Computed values

HCOOH* → COOH* + H* on Mo(110) precovered with 2.7 N(CH₃)₂/nm² (slab cell with a surface area of 1.12 nm²) was studied in r²SCAN+rVV10//rev-vdW-DF2 (remark: the same calculation in rev-vdW-DF2 missed its lab check on clean surfaces' barriers; any barrier to entering the layer is left out), where its energy of the transition state relative to the gas-phase reactant equals -1.52 eV.
An O atom (bonded to 1 In and 2 Ga; 2.59 Å from the defect) at an O vacancy with one H 3.9 Å away (charge -1; as H on metal; the missing O was bonded to 2 Ga and 1 Zn; the metals nearest to the vacant site are Ga at 1.3 Å, Ga at 2.1 Å, In at 2.1 Å, Ga at 3.3 Å and Ga at 3.4 Å) in amorphous indium gallium zinc oxide with an atomic ratio of In:Ga:Zn = 1:2:1 was studied in LAK on r²SCAN geometries (remark: such values missed their lab check; a learned potential made the glass; metals trap two of the electrons, and in HSE06 such forms are almost never as stable as charge +1), where its quadrupole coupling C_Q of ¹⁷O equals 4.95 MHz.
An F atom (bonded to Ta) of intact adsorbed TaF5 on silylated SiO₂ (α-cristobalite, (101) face) with 2.4 –OSi(CH₃)₃ and 2.4 residual OH per nm² (adsorbate coverage of 0.61 per nm²) was studied in HSE06 ΔSCF on r²SCAN+rVV10 geometries (remark: its lab check passed, but had no case like this; one of several forms of this termination), where its core-level F 1s binding energy (from the vacuum level of the adsorbate-free surface, calibrated to one measured line) equals 691.53 eV.
An In atom (bonded to 5 O; 3.54 Å from the defect) at an O vacancy holding one H (charge +1; as H on metal; the missing O was bonded to 2 In and 1 Ga; nearest metals Ga at 1.9 Å, In at 2.1 Å, In at 2.2 Å, In at 3.4 Å and In at 3.6 Å) in amorphous InGaO_x (In/Ga = 2/1) was studied in LAK on r²SCAN geometries (remark: such values missed their lab check, which had only other elements; a learned potential made the glass), where its quadrupole coupling C_Q of ¹¹⁵In equals -168 MHz.